Computed values

[HSE06] Hg₃Zn₅S₅Se₃ [P3m1, no. 156], neutral mercury vacancy (V_Hg) (site 3 of 3), supercell size: 48 atoms: computed E_LUMO − E_HOMO = 0.000 eV
[DD-r²SCANH] HgO [P3221], Ir substituting for Hg, 8.33% Ir: computed E_LUMO − E_HOMO = 0.784 eV, total spin magnetic moment of the cell = 1 Bohr magnetons, largest local magnetic moment (spin contribution) = 0.592 Bohr magnetons
[MVS] ZrS [I41md], Ti substituting for Zr, 1 in 18: computed E_LUMO − E_HOMO = 0.170 eV
[HSE06] Ti3Al [P63/mmc], Mg substituting for Al, 1 in 6: computed E_LUMO − E_HOMO = 0.000 eV
[SCAN0] SnSi₂Ge₃ [P6₃mc, no. 186], neutral germanium vacancy (V_Ge) (next to 4 Si), supercell size: 36 atoms (remark: doubtful: the moment doesn't fit the electron count, so bands are partly filled on this k-mesh): computed E_LUMO − E_HOMO = 0.000 eV, total spin magnetic moment of the cell = 1 Bohr magnetons, largest local magnetic moment (spin contribution) = 0.163 Bohr magnetons
[SOGGA11-X] ScNbPt2Sn2 [Pmn21], neutral Sc interstitial, 24-atom cell (remark: doubtful: the moment doesn't fit the electron count, so bands are partly filled on this k-mesh): computed E_LUMO − E_HOMO = 0.000 eV, total spin magnetic moment of the cell = 0.500 Bohr magnetons, largest local magnetic moment (spin contribution) = 0.277 Bohr magnetons
[SCAN+rVV10] chalcopyrite cadmium tin arsenide [I4̄2d, no. 122], bismuth substituting for cadmium (Bi_Cd), 1-in-8 replacement: computed E_LUMO − E_HOMO = 0.000 eV
[HSE06] LiFeMoO₄Cl [P2₁/m, no. 11], indium substituting for iron (In_Fe), 1-in-4 replacement: computed E_LUMO − E_HOMO = 0.661 eV, total spin magnetic moment of the cell = 11 Bohr magnetons, largest local magnetic moment (spin contribution) = 3.556 Bohr magnetons
[vdW-DF2] copper zinc tin sulfide (Cu₂ZnSnS₄) [I4̄, no. 82]: computed E_LUMO − E_HOMO = 0.413 eV
[r2SCAN] ScAgSe2 [P-3m1], Hg substituting for Ag, 1 in 9: computed E_LUMO − E_HOMO = 0.000 eV
[LDA] BaTiNiP₂ [I4̄m2, no. 119], neutral nickel antisite on the titanium site (Ni_Ti), supercell size: 25 atoms: computed E_LUMO − E_HOMO = 0.000 eV
[rev-vdW-DF2] In4GaN5 [R3m], Sb substituting for N (site 5 of 5), 1 in 15: computed E_LUMO − E_HOMO = 0.000 eV
[PBEsol] chalcopyrite ZnSiP2 [I-42d], Co substituting for Zn, 1 in 8: computed E_LUMO − E_HOMO = 0.000 eV
[PBEsol] SnGe₂Si₅ [P4̄2m, no. 111], gallium substituting for tin (Ga_Sn), 1-in-4 replacement: computed E_LUMO − E_HOMO = 0.000 eV
[CAM-B3LYP] scheelite-type strontium molybdate, copper substituting for molybdenum (Cu_Mo), 1-in-4 replacement: computed E_LUMO − E_HOMO = 5.624 eV, total spin magnetic moment of the cell = 5 Bohr magnetons, largest local magnetic moment (spin contribution) = 0.879 Bohr magnetons
[LDA] InGa₇P₂As₆ [Cmm2, no. 35], neutral arsenic vacancy (V_As) (site 2 of 3), supercell size: 32 atoms: computed E_LUMO − E_HOMO = 0.000 eV
[PBEsol] Ag₂HgSiSSe₃ [Cm, no. 8], tellurium substituting for sulfur (Te_S), 1-in-4 replacement: computed E_LUMO − E_HOMO = 0.000 eV
[vdW-DF-cx] ZrSnS₂Se₂ [P3̄m1, no. 164], aluminum substituting for tin (Al_Sn), 1-in-4 replacement: computed E_LUMO − E_HOMO = 0.000 eV
[DD-RSH-CAM] chalcopyrite ZnGeP2 [I-42d], Nb substituting for Zn, 1 in 8: computed E_LUMO − E_HOMO = 0.000 eV, largest local magnetic moment (spin contribution) = 0.848 Bohr magnetons
[r²SCANh] Mg₇CoGe₆O₂₁ [R3̄, no. 148], intermediate pair: computed E_LUMO − E_HOMO = 2.540 eV, total spin magnetic moment of the cell = 2 Bohr magnetons, largest local magnetic moment (spin contribution) = 1.093 Bohr magnetons
[HSE06] In₄Al₃PAs₆ [R3m, no. 160], mercury substituting for indium (Hg_In) (site 1 of 4), 1-in-12 replacement: computed E_LUMO − E_HOMO = 0.000 eV
[r²SCAN50] MgCd₂SeTe₂ [P3m1, no. 156], neutral interstitial hydrogen (Hᵢ), supercell size: 36 atoms: computed E_LUMO − E_HOMO = 2.216 eV, total spin magnetic moment of the cell = 1 Bohr magnetons, largest local magnetic moment (spin contribution) = 0.102 Bohr magnetons
[WC] ZrSnS₃Se [C2/m, no. 12], neutral sulfur antisite on the tin site (S_Sn) (next to 6 S), supercell size: 24 atoms: computed E_LUMO − E_HOMO = 0.075 eV
[rVV10] Sb₄SSeTe₄ [R3m, no. 160], oxygen substituting for sulfur (O_S), 1-in-4 replacement: computed E_LUMO − E_HOMO = 0.064 eV
[r2SCAN] TiMnRhSn [F4̄3m, no. 216], neutral tin vacancy (V_Sn), supercell size: 32 atoms (remark: doubtful: the moment doesn't fit the electron count, so bands are partly filled on this k-mesh): computed E_LUMO − E_HOMO = 0.000 eV
[optB88-vdW] As2Se3 [C2/m], Re substituting for As (6-fold site), 1 in 12: computed E_LUMO − E_HOMO = 0.000 eV
[PBEsol] CaGe₂O₅ [P1̄, no. 2], rhenium substituting for germanium (Re_Ge) (site 1 of 3), 1-in-8 replacement: computed E_LUMO − E_HOMO = 0.198 eV
[r2SCAN] Sr₂FeAuO₆ [R3̄, no. 148], calcium substituting for strontium (Ca_Sr), 1-in-6 replacement (remark: not the ground state): computed E_LUMO − E_HOMO = 0.074 eV
[LDA] Mo₃VSeTe₇ [P3m1, no. 156] (remark: doubtful: the moment doesn't fit the electron count, so bands are partly filled on this k-mesh): computed E_LUMO − E_HOMO = 0.000 eV
[LDA] SnGe₁₂Si [R3m, no. 160], neutral germanium vacancy (V_Ge) (site 7 of 12), supercell size: 42 atoms: computed E_LUMO − E_HOMO = 0.000 eV
[HSE06] Sc4Al3N7 [R3m], Se substituting for N (site 3 of 7), 14.3% Se: computed E_LUMO − E_HOMO = 0.000 eV
[PBEsol+SOC] SrRu₂O₆ [P3̄1m, no. 162], silicon substituting for oxygen (Si_O), 5.56% Si-doped: computed E_LUMO − E_HOMO = 0.000 eV